First-principles data

| crystal | symmetry | case | theory | largest atomic spin magnetic moment [μ_B] |
|---|---|---|---|---|
| GdZnTl | P6_3/mmc | +1.6% biaxial strain in the (0001) plane | r²SCAN | 7.304 |